At the r2SCAN level, Cu2MnSn3S8 [R-3m] shows a Cu 3d partial density of states at the Fermi level per eV per Cu atom of 0.006, a Mn 3d partial density of states at the Fermi level per eV per Mn atom of 0.029, a Sn 5s partial density of states at the Fermi level per eV per Sn atom of 0.002, a Sn 5p partial density of states at the Fermi level per eV per Sn atom of 0.00 and a S 3p partial density of states at the Fermi level per eV per S atom of 0.008. At the r2SCAN level, the Ce-Mg-Ru compound Ce2Mg17Ru4 [#121] shows a Ce 5d partial density of states at the Fermi level per eV per Ce atom of 0.46, a Ce 4f partial density of states at the Fermi level per eV per Ce atom of 0.48 and a Ru 4d partial density of states at the Fermi level per eV per Ru atom of 0.35. According to r2SCAN, the Zr-Nb-Zn compound Zr4NbZn5 [#123] has a Zr 4d partial density of states at the Fermi level per eV per Zr atom of 0.41, a Nb 4d partial density of states at the Fermi level per eV per Nb atom of 0.61 and a Zn 3d partial density of states at the Fermi level per eV per Zn atom of 0.005. According to r2SCAN, Ni7SnAs2 (nickel tin arsenide) [#139] has a Ni 3d partial density of states at the Fermi level per eV per Ni atom of 0.56, a Sn 5s partial density of states at the Fermi level per eV per Sn atom of 0.049, a Sn 5p partial density of states at the Fermi level per eV per Sn atom of 0.29, an As 4s partial density of states at the Fermi level per eV per As atom of 0.029 and an As 4p partial density of states at the Fermi level per eV per As atom of 0.32.